Simulation summary

## GaN (wurtzite), Y content 8.33% of cation sites, (0001) film, +3% biaxial strain, one Ga44Y4N48 SQS
r²SCAN+rVV10 results
remark: not checked against measurements
longitudinal wave velocity along the c axis at constant electric displacement: 7.34 km s⁻¹

## wz-ZnO with Ga and compensating vacancies on 4.17% and 2.08% of the cation lattice sites, respectively, unstressed, disorder represented by a single Zn45Ga2O48 quasirandom cell
PBEsol results
remark: not checked against measurements
longitudinal wave velocity along the c axis at constant electric displacement: 6.19 km s⁻¹